| Crystal | Space group | Method | Remark | Formation energy [eV per atom] |
|---|---|---|---|---|
| SnTiMoS6 | P3m1 | HSE | doubtful: it includes the strain energy of another functional's geometry | -0.75 |